We ran LAK on r²SCAN geometries on an O atom (bonded to 4 In; 3.16 Å from the defect) at interstitial H (charge -1; as a hydroxyl; nearest metals Zn at 2.4 Å, Zn at 2.6 Å, In at 2.7 Å, In at 2.8 Å and In at 2.8 Å) in amorphous In-Zn oxide (In:Zn = 2:1) (remark: such values missed their lab check; a learned potential made the glass; it may ionize in a larger cell; metals trap two of the electrons, and in HSE06 such forms are almost never as stable as charge +1) and found that its ¹⁷O quadrupolar coupling constant C_Q is -2.29 MHz.

We ran rev-vdW-DF2 on the band of the symmetric N-C stretch of CH3 bonded to N (one mode per cell) at the reacting site after the step O-H* + SiMe2(NMe2)2 → O-SiMe2(NMe2)* + HNMe2 on hydroxylated (101) face of α-cristobalite SiO₂ with 4.9 OH nm⁻² present as single silanols (A_cell = 1.6 nm²) (remark: the product may have lower forms) and found that its ⟨d⟩ of the stretching bonds is 1.475 angstrom.

When gaseous Si(NiPr2) (name: (diisopropylamido)silicon) is calculated with G0W0@ωB97X-D3(BJ)//ωB97X-D3(BJ) (remark: not checked against measurements), the binding energy of occupied level 7 counted down from the HOMO, degenerate levels counted once is 12.4 eV, the binding energy of occupied level 8 counted down from the HOMO, degenerate levels counted once is 13.0 eV, the binding energy of occupied level 9 counted down from the HOMO, degenerate levels counted once is 13.8 eV, the binding energy of occupied level 10 counted down from the HOMO, degenerate levels counted once is 14.1 eV, the binding energy of occupied level 11 counted down from the HOMO, degenerate levels counted once is 14.3 eV and the binding energy of occupied level 12 counted down from the HOMO, degenerate levels counted once is 15.1 eV.

We ran r²SCAN on r²SCAN+rVV10 geometries on the adsorbed product of the step O-Hf(C5H5)(NMe2)2* + H2O → O-Hf(C5H5)(NMe2)(OH)* + HNMe2 (earlier: HfCp(NMe2)3 binds at O-H and loses NMe2 as HNMe2) on amorphous Ta₂O₅ with 4.7 OH groups/nm² (θ = 0.79 nm⁻²) (remark: one small patch, and a learned potential made the glass; the surface is metastable, as it has a lower form; the product may have lower forms) and found that its vacuum level (VL) shift due to the adsorbate, referenced to the adsorbate-free surface is -0.19 eV.

When V_O+H near the interface of the HfO₂/SiO₂/Si(001) stack (model 2) (a-SiO₂, 1.0 Å from interface 1 = upper Si(001) surface in contact with SiO₂) is calculated with HSE06 (remark: one site in one model; one charge is only metastable; this method missed its lab check), the (0/-1) charge transition level above the Si VBM is 1.29 eV.

When an O atom (bonded to 1 In and 2 Ga; 3.08 Å from the defect) at an O vacancy holding one H (charge -1; as H on metal; the missing O was bonded to 1 In, 2 Ga and 1 Zn; nearest metals Ga at 1.6 Å, Ga at 1.8 Å, Zn at 2.5 Å, In at 2.8 Å and Ga at 3.3 Å) in a-InGaZnO (In:Ga:Zn = 2:3:1) is calculated with r2SCAN (remark: such values missed their lab check; a learned potential made the glass; metals trap two of the electrons, and in HSE06 such forms are almost never as stable as charge +1), the ¹⁷O quadrupolar coupling constant C_Q is 5.55 MHz and the EFG asymmetry parameter η is 0.79.

When a neutral As atom on N's site in clean (101̄0)-oriented InN surface (lateral cell area of 1.61 nm²) is calculated with RPBE//r²SCAN+rVV10 (remark: r2SCAN+rVV10 missed its lab check), the E_seg (layer 6 → top layer), negative if favorable is -2.23 eV, the energy change on moving the atom from the sixth layer to the second layer is -0.50 eV, the energy change on moving the atom from the sixth layer to the third layer is -0.45 eV and the fourth-layer segregation energy, referenced to the sixth layer, negative if favourable is -0.05 eV.

We ran HSE06 on a Mo interstitial defect in ordered GeSe₀.₂₅S₀.₇₅ (P1̄) (ordered alloy) (remark: a lower state may be missing; less sure for a partly filled d or f shell; a charge may not be stable; this method missed its lab check) and found that its transition level (4+/3+) above Ev is 0.12 eV, its transition level (4+/3+) below Ec is 1.52 eV, its triple donor level (3+/2+) above Ev is 0.31 eV, its triple donor level (3+/2+) below Ec is 1.33 eV, its transition level (2-/4-) above Ev is 1.51 eV and its transition level (2-/4-) below Ec is 0.13 eV.

When the gas-phase protolysis MoH2(EtCp)2 + HCl → MoH2(EtCp)Cl + EtCpH (EtCpH: 1-ethylcyclopentadiene) is calculated with ωB97X-D3(BJ), the molar reaction entropy ΔrS at T = 298 K and p = 1 bar is 65.1 J/(mol K) and the zero-point energy difference (products minus reactants) is 4.9 kJ/mol.

We ran r²SCAN+rVV10 on a lone Y ad-atom directly on AlN(101̄0), with no layer in between and found that its distance to the closest N atom at the energetically most favorable site is 2.19 angstrom, its height above the topmost atom of the clean surface at the most stable adsorption site is 1.73 angstrom, its Bader charge q in the most favorable site is 1.31 e and its absolute Hirshfeld spin moment of the adatom at its most stable site is 0.34 Bohr magnetons.

We ran r2SCAN on an ordered substitutional alloy with Mn occupying 1/8 of the Ga sites in AsGa (F4̄3m) (neutral Ga₇MnAs₈ supercell, space group F4̄3m, (111)[112̄] shear, all other stress components relaxed) and found that its volumetric strain at a shear strain of 35.9% is -4.2 %, its volumetric strain at a shear strain of 36.8% is -4.6 % and its volumetric strain at a shear strain of 38.5% is -5.3 %.

When the aqueous cleavage of the Si-O bond of Si(OSiH3)2(SiH3)-OSiH3 (a cluster model of silicon's native oxide) by H3PO4 (microsolvated by 3 extra waters, 1 mol/L etchant, associative route) is calculated with ωB97M-V/SMD//B3LYP-D4 (remark: this method missed its lab check), the electronic part (gas phase) of the Gibbs activation barrier at 25 °C is -88.7 kJ/mol, the solvation part of ΔG_act (continuum model, T = 25 °C) is 77.6 kJ/mol, the ZPE correction to the activation free energy at 25 °C is 15.7 kJ/mol, the thermal enthalpy correction to ΔG‡ (excluding ZPE) at 25 °C is -7.7 kJ/mol and the -TΔS term in the Gibbs free energy barrier at 25 °C is 79.5 kJ/mol.